First-principles data

Ta_Ti (site 2 of 3) in monoclinic lithium hexatitanate (space group C2/m, No. 12) (1 in 12) was studied in r2SCAN, where its substitution energy equals 1.2 eV.

Be_Mg in tetragonal MgCd2HgS4 (space group I-42m, No. 121) (1 in 4) was studied in r2SCAN, where its substitution energy equals 1.2 eV.

Sn_In in tetragonal Sc3AuIn2 (space group P4/mmm, No. 123) (1 in 8) was studied in PBEsol, where its substitution energy equals -0.3 eV.

Cd_Nb in trigonal diniobium carbide (space group P-3m1, No. 164) (1 in 18) was studied in r2SCAN, where its substitution energy equals 2.8 eV.